DFT results

* Co7Pt (Fm-3m, #225): r²SCAN formation energy -0.01 eV atom⁻¹
* Cu4MnSc (F-43m, #216): DFT-LDA formation energy 0.00 eV atom⁻¹
* Ir3P2Rh (I41md, #109): r²SCAN formation energy -0.57 eV atom⁻¹
* AlGaNa2O4 (I-4, #82): r²SCAN formation energy -2.42 eV atom⁻¹